Calculated properties

C [Fd-3m], In on C's site, charge +1, 2 unpaired electrons / GGA-PBEsol (remark: rough, as its spin state depends on the k-points) / nearest-neighbor In–C distance 1.87 Å / radial force constant of the shortest In–C pair 31.3 eV/Å² / interatomic distance r between In and its 2nd–4th closest C atoms 1.92 Å / k_stretch(In–C) for the 2nd–4th closest C atoms to In 23.3 eV/Å²